MgGe2 (Cmcm) was studied in r²SCAN, where its volume equals 19.3 Å³/atom.